Calculated properties

We ran HSE06 on r2SCAN geometries on an O atom (bonded to 3 In and 1 Zn; 2.73 Å from the defect) at an O vacancy holding one H (charge +1; as H on metal; the missing O was bonded to 3 In and 1 Ga; nearest metals In at 2.1 Å, In at 2.2 Å, Ga at 2.3 Å, In at 2.3 Å and Ga at 3.3 Å) in glassy InGaZnO$_{4}$ (remark: such values missed their lab check; a learned potential made the glass) and found that its quadrupole coupling C_Q of ¹⁷O is 1.28 MHz.